First-principles data

| Crystal | Symmetry | Functional | Result |
|---|---|---|---|
| C8H12O4 | P-1 | r2SCAN+rVV10 | effective electron mass at 23° to the a direction 4.2 m0; electron m* at 15° relative to [10−1] 8.7 m0; effective electron mass at 16° to the b* axis 37 m0 |
| monoclinic Ba5Sb2O2 | C2/m, No. 12 | r2SCAN+rVV10 | electron m* at 19° relative to [101] 0.53 m0; electron m* at 13° relative to [10−1] 1.0 m0; electron effective mass along b 4.0 m0 |
| Sr2PbSe3 | Immm | r2SCAN+rVV10 | electron effective mass along b 0.081 m0; electron mass parallel to the a-axis 1.6 m0; electron effective mass m_e* along the c direction 3.7 m0 |
| monoclinic C13H8Cl2O | C2/c, No. 15 | r2SCAN+rVV10 | electron m* at 2° relative to the c axis 3.0 m0; electron effective mass along b 7.5 m0; effective mass of conduction electrons along a direction inclined 2° to the reciprocal lattice vector a* 22 m0 |
| monoclinic Tl3LaPu2Se6 | C2/m, No. 12 | r2SCAN+rVV10 | electron mass parallel to the a-axis 12 m0; electron effective mass along b 39 m0 |
| NaSnICl2 | P21/m | r2SCAN+rVV10 | electron effective mass along b 0.57 m0; electron effective mass m_e* along the c direction 1.3 m0; effective electron mass along a* 10 m0 |
| rhombohedral Pa2NpO7 | R-3m, No. 166 | r2SCAN meta-GGA | in-plane (ab) electron effective mass 3.8 m0 |
| orthorhombic C14H14MnN4O4 | Iba2, No. 45 | r2SCAN+rVV10 | electron effective mass along b 3.5 m0; electron mass parallel to the a-axis 5.8 m0; electron effective mass m_e* along the c direction 11 m0 |
| orthorhombic Sr3WO5Cl2 | Cmcm, No. 63 | r2SCAN meta-GGA | electron mass parallel to the a-axis 1.4 m0; electron effective mass m_e* along the c direction 2.7 m0 |
| triclinic Rb4CoSi2O7 | P-1, No. 2 | r2SCAN+U | electron m* at 25° relative to [111] 43 m0 |
| monoclinic RaYF5 | C2/c, No. 15 | r2SCAN meta-GGA | electron m* at 18° relative to [10−1] 0.54 m0; electron effective mass along b 0.56 m0; electron m* at 2° relative to [101] 0.62 m0 |
| orthorhombic BaSrZnS3 | Pnma, No. 62 | r2SCAN+rVV10 | electron effective mass along b 0.30 m0; electron mass parallel to the a-axis 0.65 m0; electron effective mass m_e* along the c direction 0.88 m0 |
| triclinic C7H6ClNO4S | P-1, No. 2 | r2SCAN+rVV10 | electron m* at 11° relative to the c axis 3.7 m0; m_e* at 18° from b 19 m0 |
| triclinic MgFe2(PO4)2 | P1, No. 1 | r2SCAN+U | electron m* at 22° relative to [01−1] 28 m0; effective mass of conduction electrons along a direction inclined 25° to the reciprocal lattice vector a* 44 m0 |
| rhombohedral GdAlCO | R-3m, No. 166 | r2SCAN meta-GGA | in-plane (ab) electron effective mass 0.25 m0; electron effective mass m_e* along the c direction 3.5 m0 |
| rhombohedral CsLi2BiI6 | R-3, No. 148 | r2SCAN+rVV10 | in-plane (ab) electron effective mass 2.2 m0; electron effective mass m_e* along the c direction 3.6 m0 |
| RbMnAtO6 | P312 | r2SCAN meta-GGA | in-plane (ab) electron effective mass 1.2 m0; electron effective mass m_e* along the c direction 5.5 m0 |
| monoclinic MnGa2I8 | C2/m, No. 12 | r2SCAN+U+rVV10 | electron mass parallel to the a-axis 0.39 m0; electron effective mass along b 0.54 m0; electron effective mass m_e* along the c direction 2.2 m0 |
| monoclinic Ag3BiF6 | P21/c, No. 14 | r2SCAN meta-GGA | electron effective mass along b 1.7 m0; electron m* at 3° relative to the c axis 1.9 m0; effective mass of conduction electrons along a direction inclined 3° to the reciprocal lattice vector a* 4.3 m0 |
| monoclinic Mg3H5F | P2/m, No. 10 | r2SCAN meta-GGA | electron effective mass along b 0.49 m0; electron m* at 6° relative to [10−1] 0.66 m0; effective mass of conduction electrons along a direction inclined 25° to the reciprocal lattice vector a* 1.5 m0 |
| monoclinic C3H3NO2S2 | P21/c, No. 14 | r2SCAN+rVV10 | electron effective mass at 15° from c* 3.9 m0; effective electron mass at 15° to the a direction 15 m0; electron effective mass along b 24 m0 |
| FrGdZnS3 | Cmcm | r2SCAN+rVV10 | electron mass parallel to the a-axis 0.80 m0; electron effective mass m_e* along the c direction 2.2 m0; electron effective mass along b 5.7 m0 |
| monoclinic CsRb4P4 | C2/m, No. 12 | r2SCAN+rVV10 | electron m* at 3° relative to the c axis 0.37 m0; electron effective mass along b 2.0 m0; effective mass of conduction electrons along a direction inclined 3° to the reciprocal lattice vector a* 3.6 m0 |
| triclinic C24H32N6NiO12 | P-1, No. 2 | r2SCAN+rVV10 | effective electron mass at 8° to the a direction 6.5 m0; effective electron mass at 10° to the b* axis 15 m0 |
| orthorhombic ordered Rb0.5Na0.5YF4 | Pmmm, No. 47 | r2SCAN meta-GGA | electron effective mass along b 0.63 m0; electron mass parallel to the a-axis 0.67 m0; electron effective mass m_e* along the c direction 0.67 m0 |
| tetragonal K2MgNiF6 | P4/mmm, No. 123 | r2SCAN+U | in-plane (ab) electron effective mass 2.9 m0 |
| tetragonal Ca4AsNSe | I4mm, No. 107 | r2SCAN meta-GGA | in-plane (ab) electron effective mass 0.32 m0; electron effective mass m_e* along the c direction 1.1 m0 |
| triclinic Cs3MnO3 | P-1, No. 2 | r2SCAN meta-GGA | effective electron mass at 35° to the b* axis 1.7 m0; electron m* at 29° relative to the c axis 4.1 m0; m_e* at 45° from b 6.2 m0 |
| orthorhombic InAsS3 | Cmc21, No. 36 | r2SCAN+rVV10 | electron mass parallel to the a-axis 0.17 m0; electron effective mass along b 1.1 m0; electron effective mass m_e* along the c direction 1.8 m0 |
| monoclinic Sr7Pd4O15 | Pc, No. 7 | r2SCAN meta-GGA | electron effective mass m_e* along the c direction 3.8 m0; electron effective mass along b 4.8 m0 |
| monoclinic Co2InBr8 | C2/m, No. 12 | r2SCAN+U+rVV10 | electron effective mass along b 0.66 m0; electron effective mass at 7° from c* 25 m0 |
| hexagonal NbSeS | P63mc, No. 186 | r2SCAN+rVV10 | in-plane (ab) electron effective mass 2.2 m0; electron effective mass m_e* along the c direction 17 m0 |